First-principles data

Formula, Space group, Functional, Remark, Formation energy [eV/atom]
TaNb6VSe4, I4mm, HSE06+D3(BJ), -, -0.64
Cs2Li2Cd2Te3Se, C2, PET-OMAD-S (machine-learned potential), -, -0.92
Sn2SeS3, R-3m, rVV10, -, -0.44
KNa2P, Fm-3m, PBEsol+D3(BJ), -, -0.42
LaInSe2, R3m, r²SCAN, -, -1.53
CsBi2F7, Cmmm, r²SCAN, -, -2.70
MnRh2Al3, P4/mmm, MS1, -, -0.90
La2AgF8, C2/m, mBEEF, doubtful: it includes the strain energy of another functional's geometry, -3.53